r2SCAN run on La2Ir3Al9 [#63] finished: interband ε_2 at 0.5 eV = 37, interband ε_2 at 0.75 eV = 24, interband ε_2 at 1 eV = 9.7, interband ε_2 at 1.25 eV = 6.4, interband ε_2 at 1.5 eV = 12, interband ε_2 at 2 eV = 18
r2SCAN run on CaLa3Ru [#221] finished: interband ε_2 at 3 eV = 13, interband ε_2 at 5 eV = 3.9
r2SCAN+rVV10 run on Ba11Sb10 [#71] finished: interband ε_2 at 3 eV = 12, interband ε_2 at 5 eV = 6.8
r2SCAN run on BaMg2Au2Ga2 [R-3m] finished: interband ε_2 at 0.5 eV = 55, interband ε_2 at 0.75 eV = 34, interband ε_2 at 1 eV = 22, interband ε_2 at 1.25 eV = 18, interband ε_2 at 1.5 eV = 12, interband ε_2 at 2 eV = 12
r2SCAN+rVV10 run on Ca6Sn2NS [#225] finished: interband ε_2 at 0.5 eV = 8.3, interband ε_2 at 0.75 eV = 3.8, interband ε_2 at 1 eV = 2.3, interband ε_2 at 1.25 eV = 1.2, interband ε_2 at 1.5 eV = 0.62, interband ε_2 at 2 eV = 4.0
r2SCAN run on BaPdSi2 [#63] finished: interband ε_2 at 0.5 eV = 41, interband ε_2 at 0.75 eV = 30, interband ε_2 at 1 eV = 20, interband ε_2 at 1.25 eV = 14, interband ε_2 at 1.5 eV = 12, interband ε_2 at 2 eV = 9.5
r2SCAN run on MgHf3Ru4 [P4/mmm] finished: interband ε_2 at 0.5 eV = 28, interband ε_2 at 0.75 eV = 13, interband ε_2 at 1 eV = 9.1, interband ε_2 at 1.25 eV = 11, interband ε_2 at 1.5 eV = 13, interband ε_2 at 2 eV = 21
r2SCAN run on ZrMo2 [#194] finished: interband ε_2 at 0.5 eV = 42, interband ε_2 at 0.75 eV = 63, interband ε_2 at 1 eV = 63, interband ε_2 at 1.25 eV = 53, interband ε_2 at 1.5 eV = 44, interband ε_2 at 2 eV = 32
r2SCAN run on V5MoSb2 [#115] finished: interband ε_2 at 3 eV = 21, interband ε_2 at 5 eV = 7.9
r2SCAN run on LaPtGe2 [Cmcm] finished: interband ε_2 at 3 eV = 13, interband ε_2 at 5 eV = 8.4
r2SCAN run on BaRh2GaGe [I4mm] finished: interband ε_2 at 0.5 eV = 18, interband ε_2 at 0.75 eV = 14, interband ε_2 at 1 eV = 17, interband ε_2 at 1.25 eV = 20, interband ε_2 at 1.5 eV = 24, interband ε_2 at 2 eV = 16
r2SCAN+rVV10 run on KBi2Cl8 [#65] finished: interband ε_2 at 3 eV = 0.07, interband ε_2 at 5 eV = 7.9